r2SCAN run on Ti2IrGa3 (space group P63/mmc), (11-20) surface finished: surface energy per unit area = 1.74 J m-2
r2SCAN run on Ca3Ni4Ge4 (space group Immm), (100) surface, no spin finished: surface energy per unit area = 0.95 J m-2
r²SCAN+rVV10 run on BaMg2 (space group P63/mmc), (11-22) surface finished: surface energy per unit area = 0.63 J m-2
r2SCAN run on ScRh3B (space group Pm-3m), (221) surface finished: surface energy per unit area = 2.42 J m-2
r2SCAN run on ZrGe11N16 (space group Pm), (010) surface finished: surface energy per unit area = 2.20 J m-2
r2SCAN run on Ba8Sr7Bi8ZnIn8O48(10-1) surface (space group No. 1) finished: surface energy per unit area = 1.04 J m-2
r2SCAN run on Zr3Cu3O(110) surface (space group No. 227) finished: surface energy per unit area = 1.73 J m-2
r2SCAN run on La2Ir2Ga (space group Cmce), (010) surface finished: surface energy per unit area = 0.97 J m-2